{"compound": "pristine TiN(100)", "system": "reaction Ru(EtCp)(NC4H4) → C11H12NRu* + H* (by C-H scission, on the surface's metal atoms; Ru(EtCp)(NC4H4) = (ethylcyclopentadienyl)(pyrrolyl)ruthenium) at a full inhibitor layer of acetic acid (bound by AcOH → C2H3O2* + ½ H2; 5.6 per nm²), less one molecule per cell,, 1.78 nm² cell", "method": "optB88-vdW//r2SCAN+rVV10", "remark": "not checked against measurements; from a constrained structure, not a true saddle", "apparent barrier (transition state vs. separated reactants) [eV]": 0.21, "shift of the transition-state energy by the inhibitor, inhibited less uninhibited surface, each at its best site [eV]": 0.79}
{"compound": "amorphous HfO2 with 6.7 OH per nm²", "system": "reaction O-[C3H9Si]* + GaCl3 → O-GaCl2* + [C3H9Si]Cl at a full inhibitor layer of (dimethylamino)trimethylsilane (bound by SiMe3(NMe2) + H* → SiC3H9* + C2H7N; 2.5 per nm²), less one molecule per cell,, 1.19 nm² cell", "method": "rev-vdW-DF2//r2SCAN+rVV10", "remark": "not checked against measurements; one patch of a glass that a learned potential made", "apparent barrier (transition state vs. separated reactants) [eV]": 0.49, "reaction energy from the separated reactants to the adsorbed products [eV]": -0.35, "net reaction energy with reactants and products at infinite separation [eV]": 0.16}
{"compound": "model ruthenium native oxide, disordered RuO₂ on Ru(0001), OH density 3.8 per nm²", "system": "reaction [C4H9S]* + Ru(EtCp)2 → EtCp* + [C4H9S]Ru(EtCp) (Ru(EtCp)2 = bis(ethylcyclopentadienyl)ruthenium) at a full inhibitor layer of butanethiol (bound by BuSH + OH* → C4H9S* + H2O; 3.8 per nm²), less one molecule per cell,, 1.57 nm² cell", "method": "r2SCAN+rVV10", "remark": "not checked against measurements; from a constrained structure, not a true saddle; its electronic state is in doubt; one patch of a glass that a learned potential made; the reference layer relaxed to a lower form", "apparent barrier (transition state vs. separated reactants) [eV]": 2.07}
{"compound": "clean W(110) surface", "system": "reaction WF6 → WF5* + F* at a full inhibitor layer of bis(dimethylamino)dimethylsilane (bound by SiMe2(NMe2)2 → SiC4H12N* + C2H6N*; 1.3 per nm²), less one molecule per cell,, 1.48 nm² cell", "method": "r2SCAN+rVV10", "remark": "not checked against measurements", "apparent barrier (transition state vs. separated reactants) [eV]": -2.43, "reaction barrier from the adsorbed state [eV]": 0.53, "shift of the transition-state energy by the inhibitor, inhibited less uninhibited surface, each at its best site [eV]": -0.33}
{"compound": "amorphous Al₂O₃ with 7.2 OH per 100 Å² of surface", "system": "reaction [C6H5O3P]H* + MoCl5 → [C6H5O3P]MoCl4* + HCl at a full inhibitor layer of phenylphosphonic acid (bound by PhPO3H2 + OH* → PC6H6O3* + H2O; 3.6 per nm²), less one molecule per cell,, 1.11 nm² cell", "method": "r2SCAN+rVV10", "remark": "not checked against measurements; an unconfirmed saddle; one patch of a glass that a learned potential made; the reference layer relaxed to a lower form; the slab has a lower form", "apparent barrier (transition state vs. separated reactants) [eV]": 1.00, "reaction barrier from the adsorbed state [eV]": 2.13}
{"compound": "β-Si3N4(0001) with 6.0 Si-H and 6.0 NH per nm²", "system": "reaction MoF6 → MoF5* + F* (opening one of the surface's Si-N bonds), 1.50 nm² cell", "method": "rev-vdW-DF2//r2SCAN+rVV10", "remark": "r2SCAN+rVV10 missed its lab check on barriers; the path was followed in a higher electronic state", "apparent barrier (transition state vs. separated reactants) [eV]": 1.51}
{"compound": "hydroxylated monoclinic ZrO₂(1̄11), with 4.5 bridging OH per nm², carrying the product of O-H* + MoO₂Br₂ → O-MoO₂Br* + HBr", "system": "reaction MoO2Br* + H2 → MoHO2* + HBr, 1.33 nm² cell", "method": "HSE06-D3(BJ)//r2SCAN+rVV10", "remark": "not checked against measurements; the reference surface relaxed to a lower form", "apparent barrier (transition state vs. separated reactants) [eV]": 1.42, "reaction energy from the separated reactants to the adsorbed products [eV]": 1.28, "net reaction energy with reactants and products at infinite separation [eV]": 1.61, "product desorption energy [eV]": 0.34}
{"compound": "clean Ru(0001) surface", "system": "reaction AlEt3 → AlEt2* + Et* (AlEt3 = triethylaluminium) at a full inhibitor layer of butanethiol (bound by BuSH → C4H9S* + ½ H2; 5.7 per nm²), less one molecule per cell,, 1.57 nm² cell", "method": "optB88-vdW//r2SCAN+rVV10", "remark": "not checked against measurements; the top may be a constrained point on the way into the layer", "apparent barrier (transition state vs. separated reactants) [eV]": 0.17}
{"compound": "amorphous SiO₂ with 4.1 OH per 100 Å² of surface", "system": "reaction O-[C3H9Si]* + Mo(MeCp)(CO)2(NO) → O-Mo(CO)2(NO)* + [C3H9Si]MeCp (Mo(MeCp)(CO)2(NO) = dicarbonyl(methylcyclopentadienyl)(nitrosyl)molybdenum) at a full inhibitor layer of (dimethylamino)trimethylsilane (bound by SiMe3(NMe2) + H* → SiC3H9* + C2H7N; 2.8 per nm²), 1.45 nm² cell", "method": "r2SCAN+rVV10", "remark": "not checked against measurements; from a constrained structure, not a true saddle; one patch of a glass that a learned potential made; the slab has a lower form", "apparent barrier (transition state vs. separated reactants) [eV]": 3.59, "reaction barrier from the adsorbed state [eV]": 4.16}
{"compound": "clean Cu(100) surface", "system": "reaction [C4H9S]* + HfCl4 → Cl* + [C4H9S]HfCl3 at a full inhibitor layer of butanethiol (bound by BuSH → C4H9S* + ½ H2; 5.9 per nm²), less one molecule per cell,, 1.01 nm² cell", "method": "r2SCAN+rVV10", "remark": "not checked against measurements; the reference layer relaxed to a lower form; the top may be a constrained point on the way into the layer", "apparent barrier (transition state vs. separated reactants) [eV]": 0.26}
{"compound": "model of the native oxide film on cobalt, wurtzite CoO(0001) with bridging OH at a surface density of 5.7 nm⁻²", "system": "reaction Ru(tmm)(CO)3 → Ru(tmm)(CO)2* + CO (Ru(tmm)(CO)3 = tricarbonyl(trimethylenemethane)ruthenium) at a full inhibitor layer of butylphosphonic acid (bound by BuPO3H2 → PC4H10O3* + H*; 2.8 per nm²), 1.40 nm² cell", "method": "optB88-vdW//r2SCAN+rVV10", "remark": "not checked against measurements; this method nearly closes the oxide's gap", "apparent barrier (transition state vs. separated reactants) [eV]": 1.38, "reaction barrier from the adsorbed state [eV]": 2.24, "shift of the transition-state energy by the inhibitor, inhibited less uninhibited surface, each at its best site [eV]": 0.75}
{"compound": "clean Co(0001) surface", "system": "reaction Hf(NMe2)4 → Hf(NMe2)3* + NMe2* (Hf(NMe2)4 = tetrakis(dimethylamido)hafnium) at a full inhibitor layer of butylphosphonic acid (bound by BuPO3H2 → PC4H10O3* + ½ H2; 5.4 per nm²), 1.47 nm² cell", "method": "rev-vdW-DF2//r2SCAN+rVV10", "remark": "not checked against measurements; a surface atom is drawn up, over an unknown barrier; the top may be a constrained point on the way into the layer", "apparent barrier (transition state vs. separated reactants) [eV]": 4.69}